Computed values

B solute at the (10-12)[1-210] symmetrical tilt grain boundary in hcp Ru, A = 0.69 nm² per solute / RPBE (remark: only its sign in r2SCAN was checked against measurements) / Rice-Wang ΔW_sep per solute, most favorable free-surface site on either side of the fracture (< 0 embrittling): -0.92 eV
interstitial N at the coincidence interface of Si-terminated NiSi2(111) with Ti-terminated TiN(111), solute coverage 1 atom per 0.88 nm², 7:12 coincidence cell, 10.9° rotation, TiN strained -2.8% and -2.8% / GGA-PBEsol (remark: the same calculation in r2SCAN missed its lab check; an idealized interface, with no sites tried inside the TiN; the conductor would break within itself first) / change in ideal work of separation per segregant atom, Rice-Wang thermodynamic model, segregant on the NiSi2 fracture surface (negative if embrittling): 1.48 eV
Cl at the metal/ceramic-type coincidence boundary joining Rh(111) to the Si-terminated (111) face of 3C-SiC, solute coverage 1 atom per 0.75 nm², 4:3 coincidence cell, 30° rotation, SiC strained 0.7% and 0.7% / GGA-PBEsol (remark: the same calculation in r2SCAN missed its lab check; an idealized interface, with no sites tried inside the SiC; the conductor would break within itself first) / effect of solute on work of separation, per solute atom, Rice-Wang (positive = cohesion-enhancing, negative = embrittling), Rh-side fracture surface carrying the solute: -3.96 eV
silicon at the coincidence-lattice interface of iridium (111) with the tantalum-terminated (0001) face of WC-type TaN, solute coverage 1 atom per 1.02 nm², 16:13 coincidence cell, 13.9° rotation, TaN strained 2.7% and 2.7% / GGA-PBEsol (remark: the same calculation in r2SCAN missed its lab check; an idealized interface, with no sites tried inside the TaN; the conductor would break within itself first) / change in ideal work of separation per segregant atom, Rice-Wang thermodynamic model, segregant on the TaN fracture surface (negative if embrittling): -0.05 eV